First-principles data

* orthorhombic TiNbSi4 in F222, no. 22, [010] axis strained uniaxially by -1.2%: MACE-MPA-0 (machine-learned potential) volume 14.4 Å³ per atom
* tetragonal NbRu3 in I4/mmm, no. 139, [001] axis strained uniaxially by -3.6%: r2SCAN lattice constant a 3.914 Å, lattice constant c 7.550 Å, density 11.38 g/cm³, mean distance to the nearest neighbour 2.719 Å, shortest distance from Nb to its first shell of neighbours 2.719 Å, longest distance from Nb to its first shell of neighbours 2.767 Å